[Cu(CH3S)(H2O)2] in water, distorted T-shaped, singlet, ligand bound by 1 thiol S; ligand, in any protonation state: methanethiolate by B3LYP-D4/C-PCM with no outer waters → bond length from Cu to the ligand's thiol S 2.174 Å, min. Cu–water bond length 2.018 angstrom, d_max(Cu–OH2) 2.376 angstrom